First-principles data

compound  system  method  remark  stable charge across the gap of Si [e]
an O vacancy with added 2 H near the interface of SiO2 on Si(001) (model 2)  0.2 Å into the amorphous SiO2 from interface 1  HISS  one site in one model; shallow levels aren't counted  0.00